LiUO3 in R3c was studied in r2SCAN, where its magnetic moment per atom equals 0.00 Bohr magnetons per atom.
Within r2SCAN, sodium iridium hydride (Na2IrH7) in Imm2 is found to have a magnetic moment per atom of 0.00 Bohr magnetons per atom.
sodium niobium oxide (NaNb2O4) in Pmm2 was studied in r2SCAN (remark: the magnetic order is undecided), where its magnetic moment per atom equals 0.04 Bohr magnetons per atom.
Sr2Mn3O8 in R-3m was studied in r2SCAN (remark: the magnetic order is undecided), where its magnetic moment per atom equals 0.00 Bohr magnetons per atom.
PaCuGe in P63/mmc was studied in PBEsol, where its magnetic moment per atom equals 0.00 Bohr magnetons per atom.
LaGdO3 in Pnma was studied in r2SCAN, where its magnetic moment per atom equals 0.00 Bohr magnetons per atom.
barium titanate in P63/mmc was studied in r2SCAN+rVV10, where its magnetic moment per atom equals 0.00 Bohr magnetons per atom.
intermetallic LaCdIn in P63/mmc was studied in r2SCAN, where its magnetic moment per atom equals 0.00 Bohr magnetons per atom.
cubic TiSnO3 in Pm-3m was studied in PBE, where its magnetic moment per atom equals 0.00 Bohr magnetons per atom.
Within HSE06, lead pyroarsenate in C2/m is found to have a magnetic moment per atom of 0.00 Bohr magnetons per atom.
Within r2SCAN, neodymium rhodium arsenide (NdRh2As2) in P4/nmm (remark: 4f moments left out) is found to have a magnetic moment per atom of 0.00 Bohr magnetons per atom.
Within r2SCAN, Cs2LiAsO4 in Cmc21 is found to have a magnetic moment per atom of 0.00 Bohr magnetons per atom.
NiAs-type magnesium oxide in P63/mmc was studied in r2SCAN+U, where its magnetic moment per atom equals 0.00 Bohr magnetons per atom.
Within HSE06, K2SiAs2 in Ibam is found to have a magnetic moment per atom of 0.00 Bohr magnetons per atom.
Ruddlesden–Popper Sr4Cr3O10 was studied in r2SCAN+U, where its magnetic moment per atom equals 0.00 Bohr magnetons per atom.
Within r2SCAN, rubidium gallium hydride (RbGaH2) in Pnma is found to have a magnetic moment per atom of 0.00 Bohr magnetons per atom.
Ta4CN3 in Pm-3m was studied in r2SCAN, where its magnetic moment per atom equals 0.00 Bohr magnetons per atom.
rubidium tantalate in C2/m was studied in r2SCAN, where its magnetic moment per atom equals 0.00 Bohr magnetons per atom.
barium gallium silicide (BaGaSi) in P-6m2 was studied in r2SCAN+rVV10, where its magnetic moment per atom equals 0.00 Bohr magnetons per atom.
barium iron osmium oxide (Ba2FeOsO6) in P63mc was studied in r2SCAN, where its magnetic moment per atom equals 0.20 Bohr magnetons per atom.
Within r2SCAN, Rb2VO2(AsO4) in C2 is found to have a magnetic moment per atom of 0.00 Bohr magnetons per atom.
yttrium iridium beryllium boride (YIr2BeB) in F222 was studied in PBE, where its magnetic moment per atom equals 0.00 Bohr magnetons per atom.
Mg2AlSbO6 in R3 was studied in r2SCAN, where its magnetic moment per atom equals 0.00 Bohr magnetons per atom.
DyI3 in P63/mcm was studied in rev-vdW-DF2 (remark: 4f moments left out), where its magnetic moment per atom equals 0.00 Bohr magnetons per atom.
CoFe5O8 in C2/m was studied in r2SCAN+U, where its magnetic moment per atom equals 0.50 Bohr magnetons per atom.
trolleite (Al4(PO4)3(OH)3) was studied in r2SCAN, where its magnetic moment per atom equals 0.00 Bohr magnetons per atom.
potassium silver antimonide (K2AgSb) in Cmcm was studied in r2SCAN, where its magnetic moment per atom equals 0.00 Bohr magnetons per atom.
Within r2SCAN+rVV10, Cu2NiSnSe4 in C2 is found to have a magnetic moment per atom of 0.00 Bohr magnetons per atom.
Within r2SCAN, barium iron tin oxide (Ba2FeSnO6) in P4/mmm (remark: the magnetic order is undecided) is found to have a magnetic moment per atom of 0.00 Bohr magnetons per atom.
Within r2SCAN+rVV10, 1T-manganese dioxide is found to have a magnetic moment per atom of 0.00 Bohr magnetons per atom.
Within r2SCANh, beryllium indium aluminum sulfide (Be4In5Al3S16) in P-1 is found to have a magnetic moment per atom of 0.00 Bohr magnetons per atom.
lanthanum metaborate in P21 was studied in r2SCAN, where its magnetic moment per atom equals 0.00 Bohr magnetons per atom.